Crystal	Space group	Functional	Remark	E_f [eV per atom]	observed
lead silicide Pb₂Si₃	Cm, No. 8	DFT-PBE	doubtful: it includes the strain energy of another functional's geometry	0.37	-
SnSi5N8	R-3m	WC	doubtful: it includes the strain energy of another functional's geometry	-0.80	-
tantalum titanium nitride TaTi₃N₄	Pmm2, No. 25	DFT-PBEsol	-	-1.54	-
NaLi2F3	I4/mmm	DFT-r2SCAN	doubtful: it includes the strain energy of another functional's geometry	-3.01	-
zinc phosphide (Zn₃P₂)	Pn3̄m, No. 224	optB86b-vdW	doubtful: it includes the strain energy of another functional's geometry	0.02	Zn3P2 (P42/nmc): formation enthalpy -159 kJ/mol (298 K, relative to white phosphorus)
defect chalcopyrite cadmium gallium selenide	I4̄, No. 82	DFT-PBE	-	-0.62	-
Cu5S4Te	Cm	r²SCAN+D4	doubtful: it includes the strain energy of another functional's geometry	-0.25	-
alpha-tungsten carbide	-	DFT (LDA)	-	-0.24	formation enthalpy -41 kJ/mol (298 K)
wurtzite tin carbide	-	DFT-PBEsol	-	0.75	-
GaSb₃Se₂Te₄	Pm, No. 6	PET-OMat-S+D3(BJ) (machine-learned potential)	-	-0.19	-
indium aluminum sulfide In₃AlS₄	I4̄2m, No. 121	DFT (LDA)	-	-0.72	-
Na3LiFe4O8	P1	DFT-PBEsol	doubtful: it includes the strain energy of another functional's geometry	-1.56	-
tin molybdenum selenide SnMo₃Se₈	Imm2, No. 44	MACE-MPA-0 (machine-learned potential)	doubtful: it includes the strain energy of another functional's geometry	-0.40	-
tantalum zirconium carbide TaZrC₂	P4/mmm, No. 123	DFT (LDA)	-	-0.84	-
ruthenium cobalt nickel silicide RuCoNiSi₆	P3m1, No. 156	DFT-PBE	-	-0.38	-
Fe₂Co₃Ni₃ intermetallic	Pmc2₁, No. 26	DFT-PBEsol	-	-0.04	-